GGA-PBEsol gives Zr at the Σ13 (431)[-111] symmetric tilt grain boundary in bcc Mo (one solute atom per 1.01 nm²) (remark: the same calculation in r2SCAN missed its lab check) a segregation energy from a substitutional site in bulk Mo (negative if bound) (most stable site) of -0.85 eV.